Computed values

SCAN run on InGaCu2O4 [P-3m1, trigonal] finished: calculated Eg = 0.71 eV
WC run on InLa3B [Pm-3m, cubic] finished: calculated Eg = 0.00 eV
GGA-PBE run on SnSiO4 [Cmmm], +0.5% biaxial strain in the (001) plane finished: calculated Eg = 2.09 eV
PBE0@PBE run on SnGeS2 [Pmn21, orthorhombic] finished: calculated Eg = 1.84 eV
HSE run on PI3 [R-3, rhombohedral] finished: calculated Eg = 2.67 eV
HSE run on LiCa3MgB3N6 [R-3m], +3.6% biaxial strain in the (0001) plane, other dimensions held finished: calculated Eg = 2.99 eV
HSE03 run on LuSBr [Pmmn, orthorhombic] finished: calculated Eg = 3.63 eV
TPSS run on c-BN finished: calculated Eg = 4.45 eV; vs expt.: band gap 6.4 eV (cubic)
LAK run on SrCd2S3 [Cmmm] (remark: doubtful: so small a gap may close between the k-points) finished: calculated Eg = 0.07 eV
HSE06@PBE run on GeSi2N4 [Pm], -0.75% biaxial strain in the (010) plane finished: calculated Eg = 5.07 eV
GGA-PBE run on ZrSn3S8 [R-3m], -3% uniaxial strain along [0001], other dimensions held finished: calculated Eg = 0.66 eV
r²SCAN run on TiMoAl6 [P4/mmm], -3.6% biaxial strain in the (001) plane finished: calculated Eg = 0.00 eV